Computed values

According to r²SCAN ΔSCF on r²SCAN+rVV10 geometries, a C atom (bonded to 2 O, and to O and Zr of the surface) of intact adsorbed CO2 on bare, unpassivated (-111) surface of the monoclinic polymorph of ZrO2 (adsorbed at a surface density of 0.75 × 10¹⁴ per cm²) (remark: not checked against measurements) has a C 1s CLS in the initial-state approximation, relative to C bonded to 2 O in an isolated CO2 molecule of -0.09 eV.

At the rev-vdW-DF2//r²SCAN+rVV10 level, the etch step (*Br)2(*PH)GaBr → the surface without it + GaBr3(g) (GaBr3 leaving; once the site has reacted with 3 HBr) on bare GaP(110) (1.25 nm² cell) (remark: not checked against measurements) shows a reaction energy to the separated products of 1.37 eV.

At the HSE06 level, a titanium-on-hafnium substitution in hafnon (hafnium(IV) silicate) (charge -1, spin 1/2, about D2d symmetry, nucleus: O with 1 Si at 1.61 Å, 1 Ti at 2.12 Å and 1 Hf at 2.20 Å, 2.12 Å from the atom with the most spin, mean of 4 alike) shows a ¹⁷O isotropic hyperfine coupling constant of 5.40 MHz, an electron–nuclear dipolar coupling constant T for ¹⁷O (A∥ = A_iso + 2T) of -1.68 MHz, a ¹⁷O nuclear quadrupole coupling e²Qq/h of 3.02 MHz, an EFG asymmetry parameter η of 0.88, a N↑ − N↓ in the atom's Voronoi cell of 0.017 electrons and a PAW-sphere s spin population of the atom of -0.001 electrons.

At the LAK on r²SCAN geometries level, wurtzite CdSe, space group P6₃mc (No. 186), doped with Br at 1.39% of the Se sites (2.4×10^20 cm^-3) (without spin-orbit coupling, r2SCAN+rVV10 cell size and shape kept as before doping, periodically spaced neutral dopants) (remark: not checked against measurements) shows an rms electron–impurity matrix element times supercell volume at momentum transfer 0.30 Å⁻¹, 0.56 eV from the band edge of 140 eV Å³.

According to PBEsol ΔSCF on r²SCAN+rVV10 geometries, a C atom (in C2H5S; bonded to 2 H, C and S) of reacted EtSH (split into C2H5S (on La) and H (on O)) on bare hexagonal La2O3(0001) (coverage 0.83 per nm²) (remark: not checked against measurements; other products may be lower; a little less sure, as it converged slowly) has a C 1s XPS binding-energy shift relative to C bonded to 2 H, C and S in gas-phase C2H5SH of -2.06 eV.

At the r²SCAN level, Cu substitution for Al at the Al-terminated θ-CuAl2(001) ∥ N-terminated WC-type TaN(0001) CSL interface (one antisite in an interface area of 1.08 nm², surface-cell ratio 3:15, relative rotation 15°, mismatch accommodated in TaN (0.1%, -3.7%)) (remark: not checked against measurements; an idealized interface, with no sites tried inside the TaN; the fracture surfaces are metastable; the conductor would break within itself first) shows a free-surface segregation energy of an antisite atom from a substitutional site in bulk CuAl2 to the CuAl2 fracture surface (negative if bound) of -1.36 eV.

At the RPBE on rescaled r²SCAN geometries level, an additional O atom in a-W50Si20N30 (in one cell, at the highest saddle of the easiest endless path, with nearby atoms Si 1.69, Si 1.99, W 2.04, W 2.46 Å away, without zero-point energy) (remark: not checked against measurements; for H in metallic glasses such barriers are mostly above the measured ones; a learned potential made the glass) shows a per-atom activation energy of the permeation coefficient with spin-triplet O2 gas as the reference of 0.08 eV and an Ea for diffusion of 2.38 eV.

According to r²SCAN, an O atom (bonded to 2 In and 1 Ga; 3.35 Å from the defect) at an O vacancy (charge 0; the missing O was bonded to 1 In and 2 Ga; nearest metals In at 1.5 Å, Ga at 1.8 Å, Ga at 2.5 Å, Ga at 3.0 Å and Ga at 3.6 Å) in amorphous In-Ga oxide (In:Ga = 1:1) (remark: such values missed their lab check; a learned potential made the glass) has a C_Q(¹⁷O) of 4.19 MHz and an EFG asymmetry parameter η of 0.55.